DFT results

Li3AlGa2S6, sheet | PET-OMat-S (machine-learned potential) | E_f -0.9 eV per atom
L12 LaPb3 (space group Pm-3m), -1% biaxial strain in the (001) plane | PBEsol (remark: doubtful) | average Fermi velocity 5.270 10⁵ m/s
ordered Ge0.5Sn0.5BrI (space group #160), uniaxial [1-100] strain of -2.4% | rev-vdW-DF2 | average transverse strain 0.725 %
TaWMoN3 (space group P3m1) | PET-MAD-S 1.6 (machine-learned potential) | E_f -0.6 eV per atom
Ge2Sn2SeTe3 (space group P4/mmm) | PBEsol | calculated bandgap energy 0.0 eV
barium magnesium titanium oxide BaMgTi2O6 (space group #38) | PBE (remark: without LO-TO splitting) | highest optical phonon frequency at Γ 791 cm^-1
Co-Ag-Sn compound Co3Ag3Sn2 (space group #25) | MACE-MPA-0 (machine-learned potential) | E_f 0.2 eV per atom
CuSbTe2 (space group #166) | PBE | density of electronic states g(E) within roughly 0.2 eV on either side of the Fermi level 0.342 states/eV per atom | average Fermi velocity 8.650 10⁵ m/s
ordered PtP1.75Sb0.25 (space group #146) | PBEsol | E_f -0.7 eV per atom
lead tin titanium oxide Pb2SnTiO6 (space group #38) | PBEsol | cell volume per atom 13 A^3/atom
AgH4SbO4 (space group #10) | LAK (remark: doubtful: it includes the strain energy of another functional's geometry) | E_f -0.9 eV per atom
TaMo3S8 (space group P-6m2), +1.5% biaxial strain in the (0001) plane | LDA | calculated bandgap energy 0.0 eV
Ru-Co-Al compound RuCoAl2 (space group #123), ordering with P4/mmm symmetry, 67% of pairs unlike | PBE (remark: doubtful: it includes the strain energy of another functional's geometry) | energy measured from that of the P4/mmm ordering with an unlike-pair fraction of 33% -11.47 meV per atom
fluorite-type Al2Cu, initially in the Fm-3m phase | LDA | density of electronic states g(E) within roughly 0.2 eV on either side of the Fermi level 0.276 states/eV per atom | average Fermi velocity 11.43 10⁵ m/s
ZrSi5N8 (space group #82) | GFN1-xTB (tight binding) (remark: doubtful: the cell is unstable against strain in DFT) | C44 74.86 GPa | isotropic Poisson ratio (VRH) 0.361 | vL (polycrystal) 8.599 km s⁻¹ | transverse elastic wave velocity in the polycrystal 4.007 km s⁻¹ | ΘD (elastic) 603.5 K
Tl2CS (space group #166) | PET-MAD-S 1.6 (machine-learned potential) (remark: without LO-TO splitting) | highest optical phonon frequency at Γ 339 cm^-1